DFT results

HSE06 run on Pd₂NiTe₆ (space group P3̄1m), (101̄0)-oriented surface, 6.0 Å thick (remark: doubtful: it includes the strain energy of another functional's geometry) finished: surface energy = 0.6 J/m2
PBEsol run on NbRu₃Si₂ (space group P4/mmm), tungsten substitutional on niobium (WNb), site fraction 1/4 finished: substitution energy = 0.4 eV
SCAN+rVV10 run on VMnFeAl (space group F4̄3m), germanium substitutional on aluminum (Ge_Al), site fraction 1/8 (remark: doubtful) finished: density of states within about 0.4 eV of the Fermi level = 0.559 states/eV per atom, spin polarisation near the Fermi level = -93.94 %, net spin moment of the cell = 6.999 μB, largest spin moment on one atom = 1.258 μB
MACE-MPA-0 (machine-learned potential) run on Sc₂AgGa₂ (space group C2/m) finished: lowest optical phonon at the zone centre (negative if imaginary) = 61.05 cm⁻¹
HSE06 run on Rh₅Pd (space group P4/mmm) finished: density of states within about 0.2 eV of the Fermi level = 0.994 states/eV per atom
PET-MAD-S 1.6 (machine-learned potential) run on ordered In₀.₄Al₀.₆P₀.₈Sb₀.₂ (space group R3m) finished: elastic constant C44 = 31.12 GPa, Poisson's ratio (Hill average) = 0.280, Vickers hardness (empirical estimate) = 5.152 GPa, longitudinal speed of sound in a polycrystal = 5.415 km/s, transverse speed of sound in a polycrystal = 2.994 km/s, elastic Debye temperature = 343.0 K
r²SCAN+SOC run on ordered MgSe₀.₅Te₀.₅ (space group P4/mmm), (110)-oriented surface, 14.3 Å thick (remark: doubtful: it includes the strain energy of another functional's geometry) finished: surface energy = 0.2 J/m2
LDA run on Hf6Zn4InPb (space group I4/mmm) finished: density of states within about 0.4 eV of the Fermi level = 0.738 states/eV per atom
HISS run on Rb₂CuTaSe₄ (space group Fddd), (010)-oriented surface, 13.8 Å thick finished: calculated band gap = 2.7 eV
r2SCAN run on MgHgS2 (space group Cm), (010) surface, 10.3 Å film finished: ionization potential = 6.2 eV
HSE06 run on Mg₄PdAl (space group I422) finished: density of states within about 0.2 eV of the Fermi level = 0.269 states/eV per atom
PBEsol run on Cs2LiBiCl6 (space group Fm-3m), Zr substituting for Bi, 1 in 4 finished: substitution energy = -2.6 eV
HSE06 run on MnCo₃B₂ (space group Fmm2), (110)-oriented surface, 3.6 Å thick finished: density of states within about 0.2 eV of the Fermi level = 0.285 states/eV per atom, spin polarisation near the Fermi level = 10.13 %, largest spin moment on one atom = 4.013 μB
HSE06 run on MnAu₆CdAg (space group Cm) finished: density of states within about 0.4 eV of the Fermi level = 0.227 states/eV per atom, spin polarisation near the Fermi level = -7.18 %, largest spin moment on one atom = 4.593 μB, energy of mixing from MnAu6Ag2 and MnAu6Cd2 in the C2/m structure = -11.70 meV/atom
r2SCAN run on CdGaSbSe (space group R3m), (11-20) surface, 10.8 Å film finished: ionization potential = 5.3 eV
PBEsol run on Nb₅Se₄ (space group I4/m), silver substitutional on niobium (AgNb) (7-fold site), site fraction 1/15 finished: substitution energy = 1.7 eV